Computed values

wurtzite GaN in P63mc, Sn on Ga's site next to interstitial N, charge 0, atom: N with 1 N at 1.57 Å, 2 Ga at 1.83 to 2.00 Å and 1 Sn at 2.08 Å, part of the defect by PBEsol ΔSCF on r²SCAN geometries (remark: such values missed their lab check) -> core-level N 1s binding-energy shift (relative to the perfect crystal) -0.31 eV
coherent epitaxial film of Al0.25Ga0.75N on the (0001) surface of GaN, N atom (bonded to 1 Al at 1.86 Å and 3 Ga at 1.96 to 1.99 Å; 2.4 Å from the defect's centre; 4.1 Å into the Al0.25Ga0.75N from the interface at the N face (000-1) of GaN) at interstitial H (charge -1; 5.4 Å into the Al0.25Ga0.75N from the interface at the N face (000-1) of GaN) in a stack by HSE06 ΔSCF (remark: atoms' shifts narrowly missed their lab check; one small model of the interface; the alloy is an ordered stand-in) -> core-level N 1s binding-energy shift (relative to the same atom without the defect) -0.64 eV
amorphous indium gallium oxide with an atomic In:Ga ratio of 1:1, O atom (bonded to 2 In and 1 Ga at 1.88 to 2.32 Å), defect-free, quenched sample 1 by LAK on r²SCAN geometries (remark: such values missed their lab check; a learned potential made the glass) -> quadrupole coupling C_Q of ¹⁷O 4.56 MHz
bare W(110), C atom (in CO; bonded to O, and to 2 W of the surface) of reacted CoCp(CO)2 (split into C6H5CoO (on W) and CO (on W)), coverage 0.88 per nm² by PBEsol ΔSCF on r²SCAN+rVV10 geometries (remark: its lab check passed, but had no case like this; other products may be lower) -> core-level C 1s binding energy (from the Fermi level, calibrated to one measured line) 285.28 eV
Si(111):Cl, one Cl on each top Si atom, after substituting F for 0.9 Cl per nm², 1.15 nm² cell by r²SCAN+rVV10 (remark: this method missed its lab check on level shifts) -> highest occupied level of the slab's upper half (relative to vacuum) -5.99 eV, lowest unoccupied level of the slab's upper half (relative to vacuum) -4.80 eV
HfO2 in Pca21, F on O's site next to a vacancy of O, in its lowest form at each charge by DFT-r2SCAN (remark: the supercell may bias an open shell's anisotropy; not checked against measurements) -> lowest principal value of the elastic dipole (positive if it expands the crystal) (charge 0) -5.2 eV, middle principal value of the elastic dipole (positive if it expands the crystal) (charge 0) -1.1 eV, highest principal value of the elastic dipole (positive if it expands the crystal) (charge 0) 2.8 eV
hydroxylated monoclinic ZrO2(-111) surface (4.5 bridging OH/nm²), N atom (in C6H17N2OZr; bonded to 2 C and Zr) of the adsorbed product of the step O-Zr(NEtMe)3* + H2O → O-Zr(NEtMe)2(OH)* + HNEtMe (earlier: Zr(NEtMe)4 binds at O-H and loses NEtMe as HNEtMe), coverage 0.75 per nm² by HSE06 ΔSCF on r²SCAN+rVV10 geometries (remark: not checked against measurements; the product may have lower forms) -> core-level N 1s binding-energy shift (relative to N bonded to 2 C and Zr in gaseous Zr(NEtMe)4) -0.30 eV
amorphous Si2N2O surface model with NH2, OH and NH groups at respective areal densities of 1.7, 3.4 and 3.4 nm⁻², MoF6 adsorbed, 1.18 nm² cell by transition-state theory on rev-vdW-DF2//r²SCAN+rVV10 (remark: not checked against measurements; includes a surface proton's move; one patch of a glass that a learned potential made; the slab has a lower form) -> Arrhenius activation energy of molecular desorption (250 °C) 0.89 eV, log10 of the rate constant of molecular desorption in s⁻¹ (150 °C) 7.9, log10 of the rate constant of molecular desorption in s⁻¹ (250 °C) 9.9, log10 of the rate constant of molecular desorption in s⁻¹ (350 °C) 11.3, log10 of the rate constant of molecular desorption in s⁻¹ (450 °C) 12.3
amorphous SiO2 capped with amorphous HfO2, O atom (bonded to 3 Hf at 2.02 to 2.21 Å; 2.0 Å from the defect's centre; 3.5 Å into the amorphous HfO2 from the interface) at an O vacancy (charge 0; 2.7 Å into the amorphous HfO2 from the interface) in a stack by r²SCAN ΔSCF on HSE06 geometries (remark: atoms' shifts narrowly missed their lab check; one small model of the interface) -> core-level O 1s binding-energy shift (relative to the same atom without the defect) 0.12 eV
low-density amorphous InGaZnO4 (4.75 g/cm³), Ga atom (bonded to 4 O; 3.59 Å from the defect) at interstitial H (charge -1; as H on metal; nearest metals Ga at 1.6 Å, Ga at 3.3 Å, Zn at 3.5 Å, Zn at 3.5 Å and Ga at 3.6 Å) by LAK on r²SCAN geometries (remark: such values missed their lab check; a learned potential made the glass; usually not the lowest form at this charge; includes a lasting rearrangement of the glass) -> quadrupole coupling C_Q of ⁷¹Ga -17.5 MHz
splitting of Zn(C2H5)2* into Zn(C2H5)* and C2H5* on the (110) face of molybdenum with preadsorbed fluorine at 10.7 × 10¹⁴ cm⁻², 1.12 nm² cell by rev-vdW-DF2 (remark: this method missed its lab check on clean surfaces' barriers; the layer has a lower arrangement that the search missed; the layer rearranges into a higher form than its reference, and a lower one may exist; no saddle, as the path falls straight to the products) -> energy of the proposed path's top relative to the gas-phase reactant -1.28 eV
oxygen vacancy in amorphous In–Zn–O (In:Zn = 1:3), 153-atom sample no. 3, Fermi level at the conduction band minimum, against ½O2 by HISS (remark: a learned potential made the glass; not checked against measurements) -> lowest formation energy plus long-range migration barrier (charge +2) 4.40 eV
dissociative electron ionisation of isolated Ir(CO)2(NO) (products: Ir(CO)2, NO⁺, 2 e⁻) by ωB97M-V//ωB97X-D3(BJ) (remark: not checked against measurements) -> thermochemical threshold energy at 0 K 11.04 eV
fluorine at the Σ5 [001](310) symmetrical tilt grain boundary in fcc iridium, substituting for Ir, 1.07 solute atoms per nm² by DFT-r2SCAN -> shortest F-Ir distance 2.26 Å, Bader charge of the F solute -0.66 e, expansion normal to the boundary, relative to the clean one -0.01 Å
elementary step SiClI2* + * → SiI2* + Cl* on tetragonal MoSi2(112) with Si termination by harmonic transition-state theory on r²SCAN+rVV10//rev-vdW-DF2 (remark: the same calculation in rev-vdW-DF2 missed its lab check on barriers; a pose with a barely broken bond is lower; the saddle is mainly another motion than the bond's breaking) -> log10 of the backward rate constant in s⁻¹ (300 °C, per site at unit coverages) 5.9
first transition state in the aqueous cleavage of the Si-Si bond of Si(NH2)3-SiH3 (a cluster model of silicon-rich nitride) by HF, 3 further explicit waters, etchant at 1 mol/L, associative path; at this point: Si-O forms by ωB97M-V/SMD//B3LYP-D4 -> Si-Si Wiberg bond order (bond to the leaving group) 0.92, intrinsic atomic orbital charge on the central Si 1.36 e, intrinsic atomic orbital charge on the leaving Si 0.34 e, Si-O Wiberg bond order (forming bond) 0.14
gas-phase reaction WCl6 + HF → WFCl5 + HCl by ωB97M(2)//PBE0-D3(BJ) (remark: not checked against measurements; the barrier from the reactants' complex may be much higher) -> activation enthalpy at 298 K (one step, from separated reactants) 83.8 kJ/mol
gas-phase silylation NiCp2 + SiH4 → Ni(SiH3)Cp + CpH by transition-state theory with Eckart tunneling on PBE0-D3(BJ)//ωB97X-D3(BJ) (remark: not checked against measurements) -> log10 of the rate constant in cm³ molecule⁻¹ s⁻¹ (100 °C, high-pressure limit) -32.5, log10 of the rate constant in cm³ molecule⁻¹ s⁻¹ (200 °C, high-pressure limit) -28.2, log10 of the rate constant in cm³ molecule⁻¹ s⁻¹ (300 °C, high-pressure limit) -25.4, log10 of the rate constant in cm³ molecule⁻¹ s⁻¹ (400 °C, high-pressure limit) -23.3
InGaZnO4 (space group R3m) doped with 1.4×10²¹ cm⁻³ Al on 11.1% of the Zn sites, crystal with Ga and Zn in separate layers, periodic array of neutral dopants, at the undoped r2SCAN lattice, no spin-orbit coupling by DFT-r2SCAN (remark: not checked against measurements) -> Fermi level above the conduction band edge (undoped host with as many electrons in jellium) 1.344 eV
NH2/NH-terminated amorphous Si3N4 (4.3 NH2/nm², 4.3 NH/nm²), reaction Ru(tmm)(CO)3 → Ru(tmm)(CO)2* + CO (Ru(tmm)(CO)3 = tricarbonyl(trimethylenemethane)ruthenium) at a full inhibitor layer of HCOOH (bound by HCOOH + NH2* → CHO2* + NH3; 4.3 per nm²), 1.16 nm² cell by r²SCAN+rVV10 (remark: not checked against measurements; its edge-sharing tetrahedra may be unusually reactive; one patch of a glass that a learned potential made; the slab has a lower form) -> reaction energy (from the separated reactants to the adsorbed products) 0.58 eV, reaction energy (from the separated reactants to the separated products) 0.89 eV
gaseous WO2F2, name: difluorodioxotungsten by binary-encounter-Bethe (BEB) theory on Hartree-Fock orbitals with an ωB97M-V threshold (remark: not checked against measurements; Hartree-Fock's electronic state may differ from DFT's) -> peak total electron-impact ionization cross section 7.63 Å², electron energy at the peak of the ionization cross section 112 eV
transition state in the aqueous oxidation of the Ge-H bond of GeH(GeH3)2-H (a cluster model of germanium) by HO2⁻, 6 further explicit waters, etchant at 1 mol/L, one-step oxidation; at this point: Ge-O forms, H-O forms, Ge-H breaks and O-O breaks by B3LYP-D4/C-PCM -> Ge-H distance (bond to the leaving group) 1.657 Å, magnitude of the imaginary frequency 761 cm-1, Ge-O distance (forming bond) 2.882 Å, angle between the forming bond and the bond to the leaving group 10 degrees
fluorosilicate glass (SiOF) with 7% F (modelled as Si36F8O68), one He atom, at one cell's lowest site, centred 3.16 Å from the nearest atom of the undisturbed glass, closest contact He to O 3.16 Å, at rest by r²SCAN+rVV10 (remark: the glass is a bond-switching model) -> harmonic wavenumber of the guest with the glass held still (highest mode) 90 cm-1
amorphous TiO2 surface with an OH density of 4.1 nm⁻², reaction O-H* + Ru(tmm)(CO)3 → O-Ru(CO)3(tmm·H)* (Ru(tmm)(CO)3 = tricarbonyl(trimethylenemethane)ruthenium) at a full inhibitor layer of trimethoxy(propyl)silane (bound by Si(nPr)(OMe)3 + H* → SiC5H13O2* + CH4O; 2.0 per nm²), 1.46 nm² cell, gas at 10 Pa by transition-state theory on optB88-vdW//r²SCAN+rVV10 (remark: not checked against measurements; one patch of a glass that a learned potential made; with estimated vibrations) -> log10 of the rate constant of the reaction from the adsorbed state in s⁻¹ (250 °C) -6.0